TM run on ScHf₂Fe₉ [R-3m] (remark: doubtful) finished: electronic density of states near the Fermi level (within about 0.4 eV) = 1.101 states/eV per atom, spin polarisation of the electronic states near the Fermi level = -5.03 %, largest local magnetic moment (spin contribution) = 2.195 μB
DFT-LDA run on Ti₃Se(0 1 0) slab [Cmcm], d_slab = 4.7 Å finished: electronic density of states near the Fermi level (within about 0.2 eV) = 1.309 states/eV per atom
DFT-LDA run on ordered Hg₀.₅Zn₀.₅S₀.₅Se₀.₅(0 1 0) slab [Pm], d_slab = 18.1 Å (remark: doubtful: it includes the strain energy of another functional's geometry) finished: γ_surf = 0.39 J m⁻²
hybrid DFT (HSE06) run on BaMo₃Te₃, (0001) slab, t ≈ 11 Å, outermost Ba atoms replaced with Sr finished: E_vac − E_F = 3.36 eV
MACE-MPA-0 (machine-learned potential) run on Sr₂Pt₄Ga₃Si [C222], Ge_{Ga} center (4-fold site), 1 out of 9 (remark: doubtful: it relaxed to a cell whose proportions differ from the given one's by over 8%) finished: substitutional energy = 0.24 eV
hybrid DFT (HSE06) run on HfTaSi [P4/nmm], (100) surface, 7.6 Å film finished: electronic density of states near the Fermi level (within about 0.2 eV) = 0.736 states/eV per atom
hybrid DFT (HSE06) run on NbW₂Mo(1 1 0) slab [Fm-3m], d_slab = 11.2 Å finished: calculated VBM–CBM gap = 0.00 eV
CAM-B3LYP run on CsHg₂TlSe₄ [I222] finished: median energy of optical transitions = 7.978 eV
r²SCAN+rVV10+SOC run on Y₃Sb₂S [P-3m1], Sn_{Sb} center, 1 out of 8 finished: electronic density of states near the Fermi level (within about 0.4 eV) = 0.266 states/eV per atom
DFT (PBEsol) run on Mg4Zn3O7 [Imm2], N substituting for O (site 4 of 7), 7.14% N finished: net magnetic moment of the simulation cell (spin only) = 1 μB, largest local magnetic moment (spin contribution) = 0.390 μB
DFT-LDA run on Pt3Sn [P63/mmc] finished: calculated VBM–CBM gap = 0.00 eV
HSE12 run on Mn5ZnGa2 [I4/mmm], (100) surface, 9.4 Å film (remark: doubtful: it includes the strain energy of another functional's geometry) finished: γ_surf = 0.90 J m⁻²
optPBE-vdW run on Zr₂TaRh [P4/mmm], neutral Rh_{Zr} center, 32-atom simulation cell, with respect to the elemental phases (remark: doubtful: it includes the strain energy of another functional's geometry) finished: E_form = -0.08 eV
DFT (r2SCAN) run on orthorhombic PtSi [Pnma], Cu_{Pt} center, x_Cu = 25% finished: a-axis length = 5.486 Å, cell parameter along the b axis = 3.585 Å, c = 5.978 Å, doped-site bond distance d_avg, averaged over the 10 nearest neighbours = 2.627 Å, lattice volume change on a per-atom basis = -2.531 %
DSH run on Sr₃SSe₂ [P-3m1], neutral Sᵢ center, 24-site supercell finished: calculated largest spacing between adjacent energy levels near the Fermi level = 3.977 eV, calculated HOMO-LUMO energy gap ΔE_HL = 3.977 eV
DFT (PBEsol) run on InCdGaF₆ [P312], neutral V_{F} center, 27-site supercell (remark: doubtful) finished: net magnetic moment of the simulation cell (spin only) = 0.333 μB, largest local magnetic moment (spin contribution) = 0.039 μB
hybrid DFT (HSE06) run on Rb₂MgI₄ [I4/mmm] finished: ρ_calc = 3.758 g/cm3, average nearest-neighbor distance = 3.130 Å, a-axis length = 5.834 Å, c = 18.25 Å, average distance between Rb and its 9 nearest neighbours = 3.968 Å
hybrid DFT (HSE06) run on Pt₄AuSn [P2₁/m] (remark: doubtful: it includes the strain energy of another functional's geometry) finished: enthalpy of formation = -0.28 eV/atom
TM run on HfS3 [P21/m], Bi substituting for S (site 3 of 3), 1 in 24 (remark: doubtful: the moment doesn't fit the electron count, so bands are partly filled on this k-mesh) finished: net magnetic moment of the simulation cell (spin only) = 0.556 μB, largest local magnetic moment (spin contribution) = 0.135 μB
DD-RSH-CAM run on Cs₂AuAs [Cmcm], neutral V_{As} center, 32-site supercell finished: calculated largest spacing between adjacent energy levels near the Fermi level = 0.905 eV, largest local magnetic moment (spin contribution) = 0.028 μB
PBEsol+U run on Ti₇C₂N₅ [R-3m], O_{N} center (site 2 of 3), x_O = 20% finished: electronic density of states near the Fermi level (within about 0.4 eV) = 0.418 states/eV per atom
DFT (r2SCAN) run on CrRh₃, (100) slab, t ≈ 8 Å, outermost Cr atoms replaced with Pt finished: electronic density of states near the Fermi level (within about 0.2 eV) = 1.288 states/eV per atom
DFT (PBEsol) run on TiV₂NiSi₂ [R-3m] finished: electronic density of states near the Fermi level (within about 0.4 eV) = 1.075 states/eV per atom
DFT (PBEsol) run on Co2FeSi [Fm-3m], Pt substituting for Si, 1 in 8 (remark: doubtful: two programs disagree under PBEsol) finished: electronic density of states near the Fermi level (within about 0.4 eV) = 0.961 states/eV per atom, net magnetic moment of the simulation cell (spin only) = 41.22 μB